First-principles data

Formula & Case & Method & Remark & Isotropic hyperfine parameter a for ²⁷Al [MHz] & ²⁷Al anisotropic hyperfine constant b (A∥ = a + 2b) [MHz] \\
\hline
wurtzite aluminum nitride & Ge-N pair (Ge_Al–N_i), charge +1, spin 1/2, about Cs symmetry, nucleus: Al with 4 N at 1.86 to 1.88 Å, 1.88 Å from the atom with the most spin & DD-PBE0 on HSE06 geometries & the isotropic part lacks core polarization & -17.0 & -0.42 \\
theta-alumina & Ga-N pair (Ga_Al–N_O), charge 0, spin 1/2, on the Al site with 4 O at a mean 1.77 Å and the O site with 3 Al at a mean 1.79 Å, about C1 symmetry, nucleus: Al with 5 O at 1.88 to 2.02 Å and 1 N at 1.90 Å, 1.9 Å from the atom with the most spin & DD-PBE0 on HSE06 geometries & the isotropic part lacks core polarization & -30.4 & 0.78 \\